First-principles data

compound  system  theory  remark  stockholder (Hirshfeld) charge on Se [e]  Hirshfeld charge on the methylamido ligand [e]  NMeEt ligand charge (Hirshfeld) [e]  Hirshfeld spin on Se  Hirshfeld group spin population of the NHMe fragment  NEtMe spin population (Hirshfeld)
gaseous Se(NHMe)(NEtMe)⁺  doublet, cation of: (ethylmethylamido)(methylamido)selenium  ωB97X-D3(BJ)  the ion is at best metastable  0.42  0.15  0.43  0.37  0.03  0.60